Computed values

HgCd5O6 (space group C2/m), interstitial Al by DFT (r2SCAN) (remark: with the framework broken) → Al binding energy (one added atom) 2.00 eV
Ti₅B₆ (space group Cmmm, #65) by DFT (r2SCAN) → G 218 GPa, modulus of elasticity 495 GPa
spinel Lu₂CdSe₄ by r2SCAN+rVV10 → effective hole mass mh* along the direction of smallest mass 0.78 m₀, maximum eigenvalue of the hole effective-mass tensor 0.78 m₀, splitting between the spin-up and spin-down valence band maxima 0.00 eV, vertical energy spacing from the valence band edge to the next band below 0.00 eV
MgRh₂Sb (space group Fm-3m, #225) by r2SCAN+rVV10 → largest atomic magnetic moment 0.39 μB, μ_0M_s 0.15 T, spin polarization ratio at the Fermi energy (absolute value) 0.00 %, ferromagnetic stabilization energy relative to the lowest competing magnetic order 11.1 meV per magnetic atom
Mg₂GeSiN₄ (space group Pmn2₁, #31), S interstitial defect (Sᵢ) by the study of a defect (r2SCAN, against HSE06's band edges) → mid-gap defect formation energy in the most favourable chemical-potential limit 5.77 eV, formation energy of the interstitial with the Fermi level at midgap, referenced to the pure element 3.29 eV
CdBeS2 (space group Pna21), gap: HSE06, wavelength: 589, thickness: 500 by DFT (r2SCAN) → calculated Kane energy parameter of the lowest vertical band-to-band transition 2.36 eV
ScNbN₂ (space group P6₃/mmc, #194) by hybrid DFT (HSE06) → average volume per atom 10.6 Å3/atom
Bi8Rh8O27 (space group R3m) by DFT (r2SCAN) → mass density 9.13 g/cc, energy above the lowest-energy combination of other phases 5 meV atom⁻¹, energy of cohesion 4.34 eV atom⁻¹, DOS(EF) 0.42 per eV per atom
chalcopyrite CuGaTe₂, (110)-oriented surface, against: water by r2SCAN+rVV10 → semilocal IP 4.77 eV, E_vac − E_CBM (semilocal DFT) 3.98 eV
BiInS2 (space group R-3m) by DFT (r2SCAN) → mass density 6.13 g/cc, energy above the lowest-energy combination of other phases 169 meV atom⁻¹, energy of cohesion 3.05 eV atom⁻¹, DOS(EF) 0.00 per eV per atom
Hf₆CN₂ (space group P-31m, #162), (2-1-12)-oriented surface by DFT (r2SCAN) → specific surface energy 2.10 J m-2
Mg₃HgS₄ (space group P-43m, #215), Sb at the S position (SbS) by r2SCAN, against HSE06's band edges → defect donor level below the conduction band edge 1.58 eV, acceptor CTL w.r.t. VBM 1.92 eV, deepest defect transition level, from the nearer of the VBM and CBM 1.39 eV, defect-related photoluminescence (PL) peak energy 1.44 eV, classical capture barrier height in the configuration coordinate diagram 1.08 eV
CsCdP (space group P6₃/mmc, #194) by hybrid DFT (HSE06) → calculated E_gap 0.98 eV
Ti4SnC3 (space group P63/mmc), (10-11) surface by DFT (r2SCAN) → specific surface energy 2.06 J m-2
Pt₃Ag₂ (space group R-3m, #166) by BEEF-vdW → E_form -0.02 eV atom⁻¹
Ca3In2O6 (space group Pmc21) by DFT (r2SCAN) → G 57 GPa, modulus of elasticity 150 GPa
NaHg₂O₂I (space group P6₂22, #180) by r2SCAN+rVV10 → mass density 7.62 g/cc, energy above the lowest-energy combination of other phases -36 meV atom⁻¹, energy of cohesion 2.47 eV atom⁻¹
KNaSmNbO5 (space group P4/nmm) by DFT (r2SCAN) → average volume per atom 14.8 Å3/atom
Sc₅Se₇ (space group C2/m, #12) by DFT (r2SCAN) → E_form -1.90 eV atom⁻¹
SrIr₂Ge₂ (space group I4/mmm, #139) by r2SCAN+rVV10 → G 77 GPa, modulus of elasticity 187 GPa
ZrMnFe (space group Amm2, #38), (001)-oriented surface by DFT (r2SCAN) → specific surface energy 1.98 J m-2
MnIn₁₅Sb₈P₈ (space group C2, #5) by r2SCAN+rVV10 → bulk modulus B 56 GPa
SrTh₃As₄ (space group Pmmm, #47), (010)-oriented surface by DFT (r2SCAN) (remark: on the ThAs side of (010), with the saddle 0.73 eV below the gas) → Ea(CO₂(g) dissociative adsorption, r2SCAN) 0.00 eV
Ni₃Si₂ (space group Cmcm, #63), P interstitial defect (Pᵢ) by DFT (r2SCAN) (remark: with the framework broken) → P binding energy (one added atom) -1.65 eV
Fe₂CuGe₂ (space group Pmma, #51) by DFT (r2SCAN) → largest atomic magnetic moment 2.37 μB, μ_0M_s 0.00 T, spin polarization ratio at the Fermi energy (absolute value) 0.00 %, ferromagnetic stabilization energy relative to the lowest competing magnetic order -34 meV per magnetic atom
Ag₂HgGeTe₂Se₂ (space group C2, #5) by r2SCAN with spin-orbit coupling → r2SCAN spin splitting at the conduction band minimum 111 meV, linear-in-k spin-splitting parameter of the conduction band edge from r²SCAN 2.63 eV Å, Rashba-like share of the spin pattern at the bottom of the conduction band (r2SCAN meta-GGA) 63 %, fraction of the CBM spin texture along a single axis (r2SCAN) 97 %, r2SCAN overall share of conduction-band-edge spins along a single axis 95 %, valley splitting Δv of the valence band edge at the r²SCAN level 0.000 meV
Mg6In2N (space group P4/mmm) by DFT (r2SCAN) → E_form -0.31 eV atom⁻¹
CaNi4C (space group Cmcm) by DFT (r2SCAN) → magnetization M 0.00 Bohr magnetons per atom
CdZn₃S₄ (space group P-43m, #215), neutral S vacancy (VS) by hybrid DFT (HSE06) → vacancy-induced Δμ_tot 0.00 μB
Nb₅Ge₃ (space group I4/mcm, #140), (211)-oriented surface by DFT (r2SCAN) → WF 4.26 eV
PdAsS (space group P2₁3, #198), (100)-oriented surface by DFT (r2SCAN) → WF 5.11 eV
MoAs (space group P-6m2, #187) by DFT (r2SCAN) → average volume per atom 16.1 Å3/atom